Computed values

According to r²SCAN, static, by perturbation theory, (PH4)Cl·3HF (space group P1) has a largest static nonlinear optical coefficient d for parallel polarisations of 1.65 pm/V and a static Kurtz–Perry effective NLO coefficient dKP of 0.92 pm/V.

According to r²SCAN, static, by perturbation theory, BiKP2S6 (space group P2_1, No. 4) has a largest static nonlinear optical coefficient d for parallel polarisations of 52.17 pm/V and a static Kurtz–Perry effective NLO coefficient dKP of 24.40 pm/V.

At the r²SCAN, static, by perturbation theory level, NbOI2 (space group C2, No. 5) shows a largest static nonlinear optical coefficient d for parallel polarisations of 40.22 pm/V and a static Kurtz–Perry effective NLO coefficient dKP of 17.41 pm/V.

According to r²SCAN, static, by perturbation theory, SnP2Se3S3 (space group R3, No. 146) has a largest static nonlinear optical coefficient d for parallel polarisations of 70.34 pm/V and a static Kurtz–Perry effective NLO coefficient dKP of 49.78 pm/V.

According to r²SCAN, static, by perturbation theory, Si2As2O7 (space group P3, No. 143) has a largest static nonlinear optical coefficient d for parallel polarisations of 1.30 pm/V and a static Kurtz–Perry effective NLO coefficient dKP of 0.86 pm/V.

At the r²SCAN, static, by perturbation theory level, Sb2Si2O7 (space group Fdd2, No. 43) shows a largest static nonlinear optical coefficient d for parallel polarisations of 2.41 pm/V and a static Kurtz–Perry effective NLO coefficient dKP of 1.41 pm/V.

At the r²SCAN, static, by perturbation theory level, InPSe2S2 (space group P-4, No. 81) shows a largest static nonlinear optical coefficient d for parallel polarisations of 53.16 pm/V and a static Kurtz–Perry effective NLO coefficient dKP of 38.91 pm/V.

At the r²SCAN, static, by perturbation theory level, MoLiCsO4 (space group F-43m, No. 216) shows a largest static nonlinear optical coefficient d for parallel polarisations of 1.57 pm/V and a static Kurtz–Perry effective NLO coefficient dKP of 1.15 pm/V.

At the r²SCAN, static, by perturbation theory level, InNaGeSe4 (space group I-4, No. 82) shows a largest static nonlinear optical coefficient d for parallel polarisations of 36.65 pm/V and a static Kurtz–Perry effective NLO coefficient dKP of 26.83 pm/V.

According to r²SCAN, static, by perturbation theory, 10H-ZnS (space group P6_3mc, No. 186) has a largest static nonlinear optical coefficient d for parallel polarisations of 11.52 pm/V and a static Kurtz–Perry effective NLO coefficient dKP of 6.08 pm/V.

According to r²SCAN, static, by perturbation theory, MoMgTeO6 (space group P2_12_12, No. 18) has a largest static nonlinear optical coefficient d for parallel polarisations of 5.52 pm/V and a static Kurtz–Perry effective NLO coefficient dKP of 4.04 pm/V.

At the r²SCAN, static, by perturbation theory level, Zn2SiSe4 (space group I-4, No. 82) shows a largest static nonlinear optical coefficient d for parallel polarisations of 29.60 pm/V and a static Kurtz–Perry effective NLO coefficient dKP of 21.67 pm/V.

According to r²SCAN, static, by perturbation theory, HgZn3Te4 (space group Pmn21) has a largest static nonlinear optical coefficient d for parallel polarisations of 102.74 pm/V and a static Kurtz–Perry effective NLO coefficient dKP of 49.47 pm/V.

At the r²SCAN, static, by perturbation theory level, Al2GeSe4 (space group C2, No. 5) shows a largest static nonlinear optical coefficient d for parallel polarisations of 54.00 pm/V and a static Kurtz–Perry effective NLO coefficient dKP of 33.03 pm/V.